formula; case; functional; computed VBM–CBM gap [eV]; experiment
L10 NbIr; -0.5% [100] uniaxial strain; PBEsol; 0.00; unstrained NbIr (phase not stated): band gap = 0 eV (a metal, no gap)